Computed values

With PBEsol, we obtain for SrNb2Si2C (space group #123) a density of states within about 0.2 eV of the Fermi level of 0.506 states/eV per atom, a shear modulus (Hill average) of 83.17 GPa, a Young's modulus (Hill average) of 207.6 GPa, an elastic constant C11 of 305.9 GPa, an elastic constant C12 of 90.87 GPa and an elastic constant C13 of 65.42 GPa.

Calculations on Nb5Mo3 (space group #123) (pressurized to 3 GPa) with r²SCAN yield a density of states within about 0.2 eV of the Fermi level of 0.737 states/eV per atom.

Calculations on ZrAuGe2 (space group P4/nmm) with HSE12s (remark: doubtful: the k-mesh, or the interpolation on it, may be too coarse) yield a density of states within about 0.2 eV of the Fermi level of 0.417 states/eV per atom.

With PBEsol, we obtain for TiCrNiAl (space group F-43m) a density of states within about 0.2 eV of the Fermi level of 1.470 states/eV per atom, a mean Fermi velocity of 1.261 10⁵ m/s, a spin polarisation near the Fermi level of -78.77 % and a largest spin moment on one atom of 1.026 μB.

Calculations on Sc2ZrN3 (space group #139) with rVV10 yield a density of states within about 0.2 eV of the Fermi level of 0.184 states/eV per atom.

With PBEsol, we obtain for Y3ScC2Te2 (space group #156) (in the unit cell of Y3ScC2Se2) a density of states within about 0.2 eV of the Fermi level of 0.178 states/eV per atom.

With HSE06, we obtain for Fe2InB2 (space group Cmmm) (on the lattice of Fe2AlB2) a density of states within about 0.2 eV of the Fermi level of 0.150 states/eV per atom, a spin polarisation near the Fermi level of -21.24 % and a largest spin moment on one atom of 1.777 μB.

Calculations on rock-salt ScP (space group #225) with TASK yield a density of states within about 0.2 eV of the Fermi level of 0.078 states/eV per atom.

With TPSS, we obtain for layered perovskite Sr2VO4 a density of states within about 0.2 eV of the Fermi level of 0.321 states/eV per atom, a spin polarisation near the Fermi level of 86.31 % and a largest spin moment on one atom of 0.829 μB.

With optB86b-vdW, we obtain for ScGeSbTe4 (space group #160) (-1.5% (0001) biaxial strain) a density of states within about 0.2 eV of the Fermi level of 0.133 states/eV per atom.

Calculations on ZrMoSe3Te (space group #156) with LDA yield a density of states within about 0.2 eV of the Fermi level of 0.573 states/eV per atom.

With r²SCAN, we obtain for Hf2CS (space group #166) (in the unit cell of Hf2CSe) a density of states within about 0.2 eV of the Fermi level of 0.308 states/eV per atom, a mean Fermi velocity of 3.924 10⁵ m/s, a Drude plasma energy (mean over directions) of 3.014 eV, a Drude plasma energy (in the basal plane) of 3.623 eV and a resistivity times mean free path, ρλ (in the basal plane) of 16.12 10⁻¹⁶ Ω m².